Computed values

We ran r2SCAN on a Ga atom (bonded to 5 O; 3.75 Å from the defect) at interstitial H (charge -1; as H on metal; nearest metals Ga at 1.6 Å, Ga at 2.1 Å, Ga at 2.8 Å, Ga at 2.8 Å and Ga at 3.5 Å) in amorphous form of Ga₂O₃ (remark: such values missed their lab check; a learned potential made the glass; usually not the lowest form at this charge) and found that its C_Q (e²qQ/h) of ⁷¹Ga is 13.4 MHz and its η (EFG) is 0.50.
When a Ga atom (bonded to 4 O; 2.97 Å from the defect) at interstitial H (charge -1; as a hydroxyl; nearest metals Ga at 2.4 Å, Ga at 2.4 Å, In at 2.5 Å, In at 2.6 Å and Ga at 3.0 Å) in amorphous In-Ga oxide (In:Ga = 1:5) is calculated with HSE06 on r2SCAN geometries (remark: such values missed their lab check; a learned potential made the glass; metals trap two of the electrons, and in HSE06 such forms are almost never as stable as charge +1), the C_Q (e²qQ/h) of ⁷¹Ga is 9.8 MHz.
When a Ga atom (with a share of the trapped electrons; neighbours O at 1.84, 1.86 and 2.02 Å; nearest metal In at 2.64 Å; 1.48 Å from the defect) at an O vacancy (charge 0; the missing O was bonded to 1 In, 1 Ga and 2 Zn; nearest metals Ga at 1.5 Å, In at 1.9 Å, Zn at 2.4 Å, Zn at 2.5 Å and Zn at 3.6 Å) in low-density amorphous structure of InGaZnO₄ at 5.24 grams per cubic centimetre is calculated with HSE06 on r2SCAN geometries (remark: such values missed their lab check; a learned potential made the glass), the C_Q (e²qQ/h) of ⁷¹Ga is 24.9 MHz and the η (EFG) is 0.45.
When a Ga atom (bonded to 4 O; 2.37 Å from the defect) at interstitial H (charge -1; as a hydroxyl; nearest metals Zn at 2.4 Å, Ga at 2.4 Å, Zn at 2.4 Å, Zn at 2.7 Å and Zn at 2.7 Å) in amorphous ternary oxide containing gallium and zinc in a mole ratio of 1 to 2 is calculated with r2SCAN (remark: such values missed their lab check; a learned potential made the glass; metals trap two of the electrons, and in HSE06 such forms are almost never as stable as charge +1), the C_Q (e²qQ/h) of ⁷¹Ga is 10.3 MHz and the η (EFG) is 0.61.
When a Ga atom (bonded to 4 O; 3.80 Å from the defect) at an O vacancy holding one H (charge +1; as H on metal; the missing O was bonded to 2 In and 1 Ga; nearest metals In at 2.0 Å, In at 2.4 Å, Ga at 2.4 Å, Ga at 3.2 Å and Zn at 3.5 Å) in amorphous In-Ga-Zn oxide (In:Ga:Zn = 3:1:2) is calculated with r2SCAN (remark: such values missed their lab check; a learned potential made the glass), the C_Q (e²qQ/h) of ⁷¹Ga is 22.6 MHz and the η (EFG) is 0.34.
When a Ga atom (bonded to 4 O; 3.74 Å from the defect) at interstitial H (charge -1; as a hydroxyl; nearest metals Ga at 2.6 Å, In at 2.7 Å, In at 2.8 Å, In at 2.9 Å and Zn at 2.9 Å) in a-InGaZnO (In:Ga:Zn = 1:4:1) is calculated with HSE06 on r2SCAN geometries (remark: such values missed their lab check; a learned potential made the glass; metals trap two of the electrons, and in HSE06 such forms are almost never as stable as charge +1; includes a lasting rearrangement of the glass; the sign means little, as η is near 1), the C_Q (e²qQ/h) of ⁷¹Ga is -15.3 MHz.
We ran r2SCAN on a Ga atom (bonded to 4 O; 3.27 Å from the defect) at interstitial H (charge +1; as a hydroxyl; nearest metals Ga at 2.5 Å, In at 2.6 Å, Zn at 2.7 Å, Ga at 2.9 Å and Ga at 3.3 Å) in amorphous In-Ga-Zn oxide (In:Ga:Zn = 1:3:2) (remark: such values missed their lab check; a learned potential made the glass) and found that its C_Q (e²qQ/h) of ⁷¹Ga is 17.4 MHz and its η (EFG) is 0.45.
We ran HSE06 on r2SCAN geometries on a Ga atom (bonded to 4 O; 2.43 Å from the defect) at interstitial H (charge -1; as a hydroxyl; nearest metals Ga at 2.4 Å, Zn at 2.5 Å, Ga at 2.8 Å, Ga at 2.9 Å and In at 3.0 Å) in a-InGaZnO (In:Ga:Zn = 4:2:3) (remark: such values missed their lab check; a learned potential made the glass; it may ionize in a larger cell; metals trap two of the electrons, and in HSE06 such forms are almost never as stable as charge +1; includes a lasting rearrangement of the glass) and found that its C_Q (e²qQ/h) of ⁷¹Ga is 8.9 MHz.
We ran HSE06 on r2SCAN geometries on a Ga atom (bonded to 4 O; 2.87 Å from the defect) at interstitial H (charge -1; as H on metal; nearest metals Zn at 1.7 Å, In at 1.9 Å, Zn at 2.7 Å, Ga at 2.9 Å and Zn at 3.4 Å) in a-InGaZnO (In:Ga:Zn = 1:1:2) (remark: such values missed their lab check; a learned potential made the glass; usually not the lowest form at this charge; includes a lasting rearrangement of the glass) and found that its C_Q (e²qQ/h) of ⁷¹Ga is 14.7 MHz.
When a Ga atom (bonded to 4 O at 1.81 to 1.89 Å) (the highest in coupling of 3 such) in amorphous ternary oxide containing indium and gallium in a mole ratio of 1 to 2 (pristine structure from quench run 2) is calculated with LAK on r2SCAN geometries (remark: such values missed their lab check; a learned potential made the glass; the sign means little, as η is near 1), the C_Q (e²qQ/h) of ⁷¹Ga is -10.5 MHz.
We ran HSE06 on r2SCAN geometries on a Ga atom (bonded to 4 O; 3.69 Å from the defect) at an O vacancy (charge +2; the missing O was bonded to 3 Ga; nearest metals Ga at 2.3 Å, Ga at 2.3 Å, Ga at 2.6 Å, Ga at 2.8 Å and Ga at 3.5 Å) in amorphous ternary oxide containing gallium and zinc in a mole ratio of 5 to 1 (remark: such values missed their lab check; a learned potential made the glass) and found that its C_Q (e²qQ/h) of ⁷¹Ga is 8.1 MHz.
When a Ga atom (with a share of the trapped electrons; neighbours O at 1.81, 1.87 and 1.93 Å; nearest metal In at 2.90 Å; 1.49 Å from the defect) at an O vacancy (charge 0; the missing O was bonded to 3 In and 1 Ga; nearest metals Ga at 1.5 Å, In at 1.8 Å, In at 2.3 Å, In at 2.8 Å and In at 3.8 Å) in a-InGaZnO (In:Ga:Zn = 4:1:1) is calculated with LAK on r2SCAN geometries (remark: such values missed their lab check; a learned potential made the glass), the C_Q (e²qQ/h) of ⁷¹Ga is -19.9 MHz and the η (EFG) is 0.74.
When a Ga atom (bonded to 5 O; 2.49 Å from the defect) at interstitial H (charge +1; as a hydroxyl; nearest metals Ga at 2.5 Å, Ga at 2.6 Å, In at 2.7 Å, In at 2.8 Å and In at 2.9 Å) in amorphous In-Ga oxide (In:Ga = 2:1) is calculated with HSE06 on r2SCAN geometries (remark: such values missed their lab check; a learned potential made the glass), the C_Q (e²qQ/h) of ⁷¹Ga is 10.5 MHz.
We ran LAK on r2SCAN geometries on a Ga atom (bonded to 5 O; 3.85 Å from the defect) at interstitial H (charge +1; as a hydroxyl; nearest metals Zn at 2.4 Å, Zn at 2.5 Å, Zn at 2.5 Å, Zn at 2.6 Å and Ga at 2.8 Å) in a-InGaZnO (In:Ga:Zn = 1:3:6) (remark: such values missed their lab check; a learned potential made the glass; the sign means little, as η is near 1) and found that its C_Q (e²qQ/h) of ⁷¹Ga is 18.5 MHz.
When a Ga atom (bonded to 5 O; 3.53 Å from the defect) at an O vacancy (charge 0; the missing O was bonded to 1 In and 2 Ga; nearest metals Ga at 1.4 Å, Ga at 1.7 Å, In at 2.3 Å, Ga at 3.5 Å and Zn at 3.6 Å) in a-InGaZnO (In:Ga:Zn = 2:3:1) is calculated with r2SCAN (remark: such values missed their lab check; a learned potential made the glass), the C_Q (e²qQ/h) of ⁷¹Ga is 15.2 MHz and the η (EFG) is 0.34.
When a Ga atom (bonded to 4 O; 2.29 Å from the defect) at interstitial H (charge +1; as a hydroxyl; nearest metals Ga at 2.3 Å, Ga at 2.3 Å, Zn at 2.4 Å, Zn at 2.5 Å and In at 2.6 Å) in a-InGaZnO (In:Ga:Zn = 2:2:1) is calculated with LAK on r2SCAN geometries (remark: such values missed their lab check; a learned potential made the glass; includes a lasting rearrangement of the glass), the C_Q (e²qQ/h) of ⁷¹Ga is 24.5 MHz.